Computed values

Compound  Symmetry  Functional  Result
tetragonal arsenic pentoxide  -  DFT-r2SCAN  theoretical minimum vertical gap between the valence and conduction bands 2.44 eV
Bi3O2Se3  I4/mmm  r²SCAN+rVV10  theoretical minimum vertical gap between the valence and conduction bands 0.60 eV; bandgap calculated with spin–orbit coupling (SOC) 0.13 eV
Ba3MgSi2O8  P-3  DFT-r2SCAN  theoretical minimum vertical gap between the valence and conduction bands 5.59 eV
NaZn(CO3)(OH)  Pc  DFT-r2SCAN  theoretical minimum vertical gap between the valence and conduction bands 4.26 eV
Zn2HfO4  C2/m  DFT-r2SCAN  theoretical minimum vertical gap between the valence and conduction bands 3.32 eV; bandgap calculated with spin–orbit coupling (SOC) 3.32 eV
Bi5V2O12  C2  r²SCAN+U  theoretical minimum vertical gap between the valence and conduction bands 1.50 eV; bandgap calculated with spin–orbit coupling (SOC) 1.38 eV
NiScON  P4/mmm  DFT-r2SCAN  theoretical minimum vertical gap between the valence and conduction bands 0.67 eV
FrFeCl3  C2/c  r²SCAN+U+rVV10  theoretical minimum vertical gap between the valence and conduction bands 3.00 eV; bandgap calculated with spin–orbit coupling (SOC) 2.97 eV
6H-perovskite Ba3CaRu2O9  -  DFT-r2SCAN  theoretical minimum vertical gap between the valence and conduction bands 1.43 eV
AgAu2O4  I41/a  DFT-r2SCAN  theoretical minimum vertical gap between the valence and conduction bands 0.60 eV; bandgap calculated with spin–orbit coupling (SOC) 0.30 eV
Ag2MoTe4O12  C2/c  DFT-r2SCAN  theoretical minimum vertical gap between the valence and conduction bands 2.38 eV; bandgap calculated with spin–orbit coupling (SOC) 2.28 eV
PtB2S4O16  P-1  r²SCAN+rVV10  theoretical minimum vertical gap between the valence and conduction bands 2.92 eV; bandgap calculated with spin–orbit coupling (SOC) 2.71 eV